Simulation summary

[WC] AlGa2PSb2 (P3m1) (remark: doubtful: the gap is so narrow that the bands may be crossed or inverted): theoretical minimum direct band gap = 0.125 eV
[PBEsol] AsGe2Ti3Zr3 (P-62m), under biaxial strain of -1% in the (0001) plane (remark: without LO-TO splitting): ω_max(Γ) = 321 cm⁻¹
[PBEsol] ordered Ga0.5Al0.5O (R-3m): lowest q = 0 optical phonon frequency ν_opt (minus sign if imaginary) = 108.3 cm⁻¹
[PET-OMAD-S (machine-learned potential)] RbKMgH4 (I4mm): V/N = 16.1 Å3/atom